DFT results

According to LAK ΔSCF on r2SCAN geometries, a metal with a share of the trapped electrons at interstitial H (charge -1; with two electrons trapped on metals) in amorphous In-Ga-Zn oxide (In:Ga:Zn = 1:1:4) (remark: not checked against measurements; a learned potential made the glass; most sites may ionize in a larger cell; some sites aren't minima in HSE06; some sites include a lasting rearrangement of the glass; most sites are probably less stable than at charge +1) has a Ga 2p ΔBE spread (1σ over the 5 selected sites that are Ga) of 0.44 eV.
At the HSE06 ΔSCF on r2SCAN geometries level, the nearest metal to an H on metal at interstitial H (charge -1) in amorphous Ga-Zn mixed oxide with a molar Ga-to-Zn ratio of 1:1 (remark: not checked against measurements; a learned potential made the glass; some sites include a lasting rearrangement of the glass; most sites probably have a lower form) shows a Ga 2p ΔBE spread (1σ over the 9 selected sites that are Ga) of 0.21 eV.
At the HSE06 ΔSCF on r2SCAN geometries level, the nearest metal to an H on metal at interstitial H (charge -1) in amorphous In-Ga-Zn oxide (In:Ga:Zn = 1:4:1) (remark: not checked against measurements; a learned potential made the glass; some sites include a lasting rearrangement of the glass; most sites probably have a lower form) shows a Ga 2p ΔBE spread (1σ over the 21 selected sites that are Ga) of 0.27 eV, an In 3d ΔBE spread (1σ over the 6 selected sites that are In) of 0.30 eV and a Zn 2p ΔBE spread (1σ over the 5 selected sites that are Zn) of 0.32 eV.